Simulation summary

AgAl5 (P-3m1) by MS-PBEl => DOS within ~0.2 eV of EF 0.402 states/eV per atom